Calculations on interstitial C in cubic Sc2O3 (space group Ia-3) with r2SCAN meta-GGA (remark: the spin is unsure; a lower state may be missing; this charge state isn't settled) yield an on-site magnetic moment of C in the +1 charge state, integrated over the PAW sphere of 0.34 μ_B and an on-site magnetic moment of C in the -1 charge state, integrated over the PAW sphere of 0.28 μ_B.